First-principles data

| Formula | Space group | System | Theory | Result | measured |
|---|---|---|---|---|---|
| NaICl<sub>2</sub> | P6<sub>3</sub>/mmc, #194 | selenium atom occupying an iodine lattice site, 1 out of 8 | r2SCAN | a 4.316 Å; unit-cell edge length c 15.59 Å; mean distance between the dopant and its 2 nearest neighbours 2.445 Å; relative variation of the volume per atom -2.030 % | - |
| cristobalite-type GeO<sub>2</sub> | P4<sub>1</sub>2<sub>1</sub>2, #92 | - | r2SCAN | a 4.982 Å; unit-cell edge length c 7.101 Å | a = 4.99, c = 7.06 Å (α-cristobalite type) |
| Fr2NiO2 | I4/mmm | N substituting for O, 1 in 10 | r2SCAN | a 4.496 Å; unit-cell edge length c 13.89 Å; mean shortest interatomic distance from the doping site 1.630 Å; relative variation of the volume per atom 0.464 % | - |
| Ti<sub>4</sub>PdS<sub>8</sub> | I-4m2, #119 | - | r2SCAN | a 7.082 Å; unit-cell edge length c 10.02 Å | - |
| LaAuSi | P-6m2, #187 | - | r2SCAN | a 4.337 Å; unit-cell edge length c 4.312 Å; ρ 8.606 g/cc; nearest-neighbor distance averaged over all atoms 2.771 Å; min. internuclear distance 2.504 Å | - |
| CdHg<sub>2</sub>Zn<sub>2</sub>Te<sub>5</sub> | R3m, #160 | - | HSE06 | a 4.521 Å; unit-cell edge length c 55.53 Å; ρ 6.501 g/cc; nearest-neighbor distance averaged over all atoms 2.735 Å; min. internuclear distance 2.660 Å | - |
| La<sub>2</sub>AsSe | Pmmn, #59 | antimony atom occupying an arsenic lattice site, 1 out of 8 | r2SCAN | a 4.372 Å; b-axis length 6.174 Å; unit-cell edge length c 8.743 Å; mean distance between the dopant and its 6 nearest neighbours 3.150 Å; relative variation of the volume per atom 1.236 % | - |
| rhombohedral Ba<sub>2</sub>BiTaO<sub>6</sub> | - | iridium atom occupying a bismuth lattice site, 1 out of 4 | PBEsol | a 5.964 Å; unit-cell edge length c 14.47 Å; mean distance between the dopant and its 6 nearest neighbours 2.140 Å; relative variation of the volume per atom -4.317 % | - |
| CaIn<sub>2</sub>Te<sub>4</sub> | I422, #97 | - | HSE06 | a 8.233 Å; unit-cell edge length c 7.076 Å; ρ 5.401 g/cc; nearest-neighbor distance averaged over all atoms 2.904 Å; average distance between Te and its 2 nearest neighbours 2.808 Å | - |
| TaWS<sub>4</sub> | P-6m2, #187 | niobium atom occupying a tungsten lattice site, 1 out of 4 | r2SCAN+D3(BJ) | a 3.272 Å; unit-cell edge length c 12.24 Å; mean distance between the dopant and its 6 nearest neighbours 2.458 Å; relative variation of the volume per atom 1.222 % | - |
| TaNbC | P3m1 | Sc substituting for Nb (site 4 of 5), 6.67% Sc | r2SCAN | a 3.125 Å; unit-cell edge length c 24.87 Å; mean distance between the dopant and its 3 nearest neighbours 2.276 Å; relative variation of the volume per atom 0.410 % | - |
| LaSc2AlO6 | R3 | - | PBEsol | a 5.420 Å; unit-cell edge length c 13.43 Å; ρ 5.127 g/cc; nearest-neighbor distance averaged over all atoms 1.996 Å; average distance between Sc and its 6 nearest neighbours 2.122 Å | - |